Computed values

The (001) surface of InGa2AlSe6 [C2/c] (9.8 Å film) was studied in LDA, where its ionisation energy equals 6.05 eV.
A sheet of W2MoS4Te2 [Cm] (2 layers) was studied in HSE06+D3 (remark: doubtful), where its ionisation energy equals 3.98 eV.
the ordered MgS0.5Se0.5 (110) surface [I-42d] (film thickness 8.2 Å) was studied in HISS, where its ionisation energy equals 7.22 eV.
Within r²SCAN+D3(BJ), a two-dimensional crystal of ordered In0.5Ga0.5S [P63mc] (2 ML) (remark: doubtful) is found to have an ionisation energy of 6.63 eV.
A sheet of W2Mo3S2Se8 [Cm] (2 layers) was studied in optB88-vdW, where its ionisation energy equals 5.44 eV.
A (110)-oriented film of Al2Se3 (roughly 7 Å in thickness, outermost Se sites occupied by Te) was studied in r2SCAN, where its ionisation energy equals 5.88 eV.
Within PBEsol, the ordered HgS0.6Se0.4 (100) surface [C2] (film thickness 14.2 Å) is found to have an ionisation energy of 5.68 eV.
the ordered In0.2Ga0.8Sb (100) surface [I-4] (film thickness 4.9 Å) was studied in HISS+SOC, where its ionisation energy equals 4.80 eV.
Within vdW-DF-cx, a two-dimensional crystal of PtS2 [Pbca] (2 ML) is found to have an ionisation energy of 5.55 eV.
Within HISS, a sheet of Hf3Ti2S10 is found to have an ionisation energy of 7.19 eV.
Within PBEsol, the SrHfSb2 (11-20) surface [R-3m] (film thickness 4.2 Å) is found to have an ionisation energy of 4.31 eV.
the ordered Ga0.6Al0.4P0.8Sb0.2 (010) surface [Cm] (film thickness 7.9 Å) was studied in MS1, where its ionisation energy equals 5.49 eV.
the Cs2CdGeTe4 (100) surface [I-42m] (film thickness 18.0 Å) was studied in HISS+SOC, where its ionisation energy equals 5.59 eV.
Within r²SCAN+rVV10, the Cs4RbCuSb2 (10-10) surface [R-3m] (film thickness 9.1 Å) is found to have an ionisation energy of 1.51 eV.
A two-dimensional crystal of ordered Hf0.6Zr0.4S0.4Se1.6 [Cm] (1L) was studied in rVV10, where its ionisation energy equals 5.80 eV.
the MgCu2Se2 (11-20) surface [R-3m] (film thickness 3.9 Å) was studied in optB86b-vdW, where its ionisation energy equals 5.11 eV.
Within r²SCAN+rVV10, a sheet of Sc2BiSbTe6 [Pm] (2 layers) (remark: doubtful) is found to have an ionisation energy of 3.65 eV.
Within HSE06, the scheelite-type CaMoO4 (101) surface (film thickness 14.2 Å) is found to have an ionisation energy of 7.27 eV.
Within PBEsol, the (11-20) surface of RbMgIrCl6 [P312] (6.3 Å film) is found to have an ionisation energy of 6.17 eV.
Within r2SCAN, the HgGeSb2 (110) surface [I-42d] (film thickness 11.2 Å) is found to have an ionisation energy of 4.63 eV.
the ordered Mg0.5Zn0.5S0.75Te0.25 (010) surface [Cm] (film thickness 6.0 Å) was studied in HSE06, where its ionisation energy equals 6.34 eV.
Within PBEsol, the BaBe2N2 (101) surface [I4/mcm] (film thickness 7.0 Å) is found to have an ionisation energy of 3.38 eV.
Within PBEsol, the CsNa2TaS4 (100) surface [I-42m] (film thickness 3.6 Å) is found to have an ionisation energy of 5.61 eV.
Within HSE06, the (001) surface of SrPtH4 [Immm] (3.5 Å film) is found to have an ionisation energy of 6.46 eV.
the HgAs2 (11-20) surface [P-3m1] (film thickness 9.2 Å) was studied in vdW-DF3-opt2, where its ionisation energy equals 4.88 eV.
The (100) surface of Rb2GeClBr3 [Immm] (5.2 Å film) was studied in HSE06, where its ionisation energy equals 5.35 eV.
Within r2SCAN, the Zn3Se2Te (10-10) surface [P63mc] (film thickness 3.5 Å) is found to have an ionisation energy of 5.55 eV.
Within r2SCAN, the NaVF4 (001) surface [P21/c] (film thickness 11.0 Å) is found to have an ionisation energy of 4.87 eV.
A two-dimensional crystal of ordered GaSe0.5S0.5 [R3m] (1L) was studied in rSCAN (remark: doubtful), where its ionisation energy equals 6.22 eV.
the Pb2CdS3 (001) surface [Immm] (film thickness 18.2 Å) was studied in MGGAC, where its ionisation energy equals 4.67 eV.
the ordered In0.5Al0.5Se (100) surface [C2/c] (film thickness 12.0 Å) was studied in r²SCAN+rVV10, where its ionisation energy equals 5.30 eV.
Within HSE06, a two-dimensional crystal of PtSe2 is found to have an ionisation energy of 6.01 eV.